Simulation summary

Q: What does HSE06 give for the Mg_Hf-Mg_Hf complex in ordered Hf₀.₅Zr₀.₅O₂ (Pc) (chemically ordered alloy) (remark: the host may rearrange around Mg_Hf–Mg_Hf(0); the host may rearrange around Mg_Hf(+1); a lower state of Mg_Hf(+1) may be missing)?
A: The binding energy for Fermi level at the host's own trapped hole's level (positive = bound) is 1.05 eV.

Q: What does r²SCAN give for the Ca_Hf-N_O complex in m-hafnium oxide (remark: the host may rearrange around Ca_Hf–N_O(+4); Ca_Hf–N_O(+4) may not be converged; the host may rearrange around Ca_Hf(0))?
A: The binding energy for (Ca_Hf-N_O)•••• formed from Ca_Hf× + N_O•••• (positive = bound) is 1.80 eV.

Task: estimate the HSE06 result for the Zn_Ga-Hᵢ complex in IGZO (InGaZnO₄) (P2/m) (chemically ordered alloy).
Answer: binding energy for (Zn_Ga-Hᵢ)• formed from Zn_Ga× + Hᵢ• (positive = bound) 0.12 eV and binding energy for (Zn_Ga-Hᵢ)× formed from Zn_Ga′ + Hᵢ• (positive = bound) 0.61 eV

Task: estimate the HSE06 result for the Si_Ga-Zn_Ga complex in zinc-blende gallium arsenide.
Answer: binding energy for p-type limit, EF = Ev (positive = bound) 0.31 eV, binding energy for EF = Ev + Eg/2 (positive = bound) 0.31 eV, binding energy for n-type limit, EF = Ec (positive = bound) 0.31 eV and binding energy for neutral pair from neutral constituents (positive = bound) 1.66 eV

Q: What does HSE06 give for the Ca_Zr-Mg_Zr complex in monoclinic zirconia (P2₁/c)?
A: The binding energy for (Ca_Zr-Mg_Zr)′′′′ formed from Ca_Zr′′ + Mg_Zr′′ (positive = bound) is -0.57 eV.

Task: estimate the HSE06 result for the S_C-Sc_Si complex in 4H-silicon carbide.
Answer: binding energy for p-type limit, EF = Ev (positive = bound) 1.09 eV, binding energy for EF = Ev + Eg/2 (positive = bound) 1.56 eV, binding energy for n-type limit, EF = Ec (positive = bound) 0.62 eV and binding energy for neutral pair from neutral constituents (positive = bound) 3.29 eV

Task: estimate the HSE06 result for the Oᵢ-Oᵢ complex in β-silicon nitride (P6₃/m) (remark: O_i–O_i(-4) may not be converged; O_i–O_i can rearrange into a lower defect; the host may rearrange around O_i(-2)).
Answer: binding energy for (Oᵢ-Oᵢ)′′′′ formed from Oᵢ′′ + Oᵢ′′ (positive = bound) -1.28 eV

Q: What does r²SCAN give for the Au_Si-Liᵢ complex in diamond cubic silicon (Fd3̄m)?
A: The binding energy for (Au_Si-Liᵢ)• formed from Au_Si× + Liᵢ• (positive = bound) is 0.32 eV and the binding energy for (Au_Si-Liᵢ)× formed from Au_Si′ + Liᵢ• (positive = bound) is 0.73 eV.